Crystal	Case	Method	Remark	Result
bare Si0.5Ge0.5(100), with buckled dimers (p(2×2))	surface Si atom (bonded to 3 Ge, and to Cl of the adsorbate; 0.5 Å below the adsorbate-free surface's top heavy atom) beside reacted SiH2Cl2 (split into ClH2Si (on Ge) and Cl (on Si)), coverage 0.82 per nm²	PBEsol ΔSCF on r2SCAN+rVV10 geometries	its lab check passed, but had no case like this; one random arrangement of the alloy; other products may be lower	Si 2p3/2 binding energy (referenced to the vacuum level of the adsorbate-free surface, calibrated to one measured line) 105.04 eV; Si 2p3/2 core-level shift with respect to the substrate line 0.75 eV
monoclinic HfO₂ with a fluorinated (001) face carrying bridging fluorine at an areal density of 7.6 nm⁻²	Si atom (bonded to 3 C and Cl) of intact adsorbed SiMe3Cl, adsorbed at an areal density of 0.95/nm²	PBEsol ΔSCF on r2SCAN+rVV10 geometries	its lab check passed, but had no case like this; one of several forms of this termination; the surface is metastable, as it has a lower form; at best metastable, as a reacted form is lower	Si 2p3/2 binding energy (referenced to the vacuum level of the adsorbate-free surface, calibrated to one measured line) 107.07 eV
α-cristobalite SiO2(101) with 4.9 single silanols per nm²	Si atom (in H5O3Si2; bonded to 3 H and Si) of the adsorbed product of the step O-SiH2(SiH3)* + O3 → O-SiH(SiH3)(OOOH)* (earlier: Si3H8 binds at O-H and loses SiH3 as SiH4), coverage 0.61 per nm²	HSE06 ΔSCF on r2SCAN+rVV10 geometries	its lab check passed, but had no case like this; the product may have lower forms	Si 2p3/2 binding energy (referenced to the vacuum level of the adsorbate-free surface, calibrated to one measured line) 106.04 eV; Si 2p3/2 core-level shift with respect to the substrate line -2.65 eV
pristine (101̄0) facet of β-phase Si₃N₄	surface Si atom (bonded to 3 N, and to N of the adsorbate; 0.4 Å above the adsorbate-free surface's top heavy atom; one of 2 alike) beside intact adsorbed Hf(NMe2)4, adsorbed at an areal density of 0.76/nm²	r2SCAN ΔSCF on r2SCAN+rVV10 geometries	its lab check passed, but had no case like this; at best metastable, as a reacted form is lower; a bond of the surface opens	Si 2p3/2 binding energy (referenced to the vacuum level of the adsorbate-free surface, calibrated to one measured line) 107.96 eV; Si 2p3/2 core-level shift with respect to the substrate line 0.57 eV; Si 2p3/2 initial-state shift vs. the substrate line 0.58 eV; Si 2p3/2 final-state shift vs. the substrate line -0.01 eV
fluorinated ZnO(101̄0) (wurtzite) with F at 11.9 per nm²	Si atom (bonded to 3 C and Cl) of intact adsorbed SiMe3Cl, adsorbed at an areal density of 0.75/nm²	HSE06 ΔSCF on r2SCAN+rVV10 geometries	its lab check passed, but had no case like this; the surface is metastable, as it has a lower form; at best metastable, as a reacted form is lower; a bond of the surface opens	Si 2p3/2 binding energy (referenced to the vacuum level of the adsorbate-free surface, calibrated to one measured line) 107.97 eV
Si(100)-(2×1) with every dimer capped by one OH and one H, the OH groups aligned on one side of the row	surface Si atom (bonded to 3 Si, and to F of the adsorbate; 2.9 Å below the adsorbate-free surface's top heavy atom) beside reacted SF4 (split into F2S (with no bond to the surface) and 2 × F (on Si)), adsorbed at an areal density of 0.85/nm²	HSE06 ΔSCF on r2SCAN+rVV10 geometries	its lab check passed, but had no case like this; the surface is metastable, as it has a lower form; other products may be lower	Si 2p3/2 binding energy (referenced to the vacuum level of the adsorbate-free surface, calibrated to one measured line) 104.72 eV; Si 2p3/2 core-level shift with respect to the substrate line 1.04 eV
clean (010) face of orthorhombic NiSi (Pnma, shortest axis b)	surface Si atom (bonded to 4 Ni and Si, and to F of the adsorbate; 0.1 Å above the adsorbate-free surface's top heavy atom; one of 2 alike) beside reacted SF4 (split into F2S (on Ni) and 2 × F (on Si)), adsorbed at an areal density of 0.89/nm²	r2SCAN ΔSCF on r2SCAN+rVV10 geometries	its lab check passed, but had no case like this; the thin slab distorts; the surface is metastable, as it has a lower form; other products may be lower	Si 2p3/2 core-level binding energy relative to E_F (calibrated against one experimental peak) 100.07 eV; Si 2p3/2 core-level shift with respect to the substrate line 0.50 eV; Si 2p3/2 initial-state shift vs. the substrate line 0.21 eV; Si 2p3/2 final-state shift vs. the substrate line 0.29 eV
C-type (bixbyite) In₂O₃(111) without adsorbates	Si atom (in F3Si; bonded to 3 F, and to O of the surface) of reacted SiF4 (split into F3Si (on O) and F (on In)), adsorbed at an areal density of 0.56/nm²	r2SCAN ΔSCF on r2SCAN+rVV10 geometries	its lab check passed, but had no case like this; other products may be lower	Si 2p3/2 binding energy (referenced to the vacuum level of the adsorbate-free surface, calibrated to one measured line) 108.98 eV
hydroxylated α-Al₂O₃(0001) surface with 15.3 bridging OH groups per nm²	Si atom (in C2H7NSi; bonded to H and N, and to 2 O of the surface) of the adsorbed product of the step O-H* + O-SiH(NMe2)2* → (O)2SiH(NMe2)* + HNMe2 (earlier: SiH(NMe2)3 binds at O-H and loses NMe2 as HNMe2), adsorbed at an areal density of 0.73/nm²	r2SCAN ΔSCF on r2SCAN+rVV10 geometries	its lab check passed, but had no case like this; the product may have lower forms	Si 2p3/2 binding energy (referenced to the vacuum level of the adsorbate-free surface, calibrated to one measured line) 105.62 eV